DFT results

## pyrochlore Y2Ge2O7 [Fd-3m], interstitial O
r2SCAN with HSE06 band edges results
FWHM at 300 K of the luminescence from hole capture by a centre of charge -1: 0.79 eV

## brannerite-type zinc metavanadate, vanadium vacancy (Vac$_\text{V}$)
r2SCAN with HSE06 band edges results
remark: further charges may be stable
unpaired electron number in the q = +1 state: 0.00
unpaired electron number in the q = 0 state: 1
unpaired electron number in the q = -1 state: 2
unpaired electron number in the q = -5 state: 0.00

## Ca4Ru2O9 [P21/c], (001) surface, ending in O over O and O, from the bulk band edges
HSE results
ionization energy: 6.3 eV

## Ag2Ga2TeS3 [C2], Ga on Ag's site
r2SCAN with HSE06 band edges results
remark: further charges may be stable
charge-state transition level (0/2+) referenced to the VBM: 1.04 eV
charge-state transition level (0/2+) under the CBM: 0.88 eV

## indium vanadium oxide InV$_{2}$O$_{5}$ [Cmcm, no. 63], (001) slab, terminated by a half layer of InO, with O beneath
r²SCAN results
shift of the outer In atoms toward the vacuum, relative to the slab midplane: 0.52 Å
shift of the outer O atoms toward the vacuum, relative to the slab midplane: -0.43 Å

## 3C-SiC [F-43m], Al on Si's site next to O on C's site
r²SCAN results
pairing energy ((Al$_\text{Si}$-O$_\text{C}$)$^{+}$ formed from Al$_\text{Si}^{-}$ + O$_\text{C}^{2+}$, positive = bound): 1.78 eV

## Ba$_{6}$OSi$_{2}$ [P2$_{1}$/c, no. 14], (10$\bar{1}$) slab, Ba-terminated, with Ba and Ba beneath
r²SCAN results
E$_{surf}$: 0.4 J m-2

## olivine-type calcium thiosilicate, (100) slab, Ca-terminated, with 2 S beneath, from the bulk band edges
HSE results
E$_{vac}$ − E$_{CBM}$: 2.9 eV

## Al11O15N [P1], O vacancy, site 1a at 0.5 1.0 0.25, in the growth that favours it most
r2SCAN with HSE06 band edges results
remark: further charges may be stable
defect formation energy at mid-gap: 1.40 eV

## chalcopyrite As$_{2}$BeSn, tin vacancy (V$_\text{Sn}$)
r2SCAN with HSE06 band edges results
ZPL (h⁺ capture at q = -3): 1.10 eV
Franck–Condon shift for hole capture at charge -3: 0.08 eV
emission maximum assuming radiative hole capture by a center of charge -3: 1.02 eV
FWHM at 300 K of the luminescence from hole capture by a centre of charge -3: 0.15 eV

## thallium iron selenide TlFe$_{2}$Se$_{2}$ [Cmcm, no. 63], (010) slab, Tl-terminated, with Se beneath, from the bulk band edges
HSE results
ionization energy: 3.6 eV

## Ruddlesden-Popper dicalcium manganate [I4$_{1}$/acd, no. 142], interstitial oxygen (O$_\text{i}$) diffusion, path: the easiest
r2SCAN+U on a learned potential's paths results
activation barrier for hopping: 0.87 eV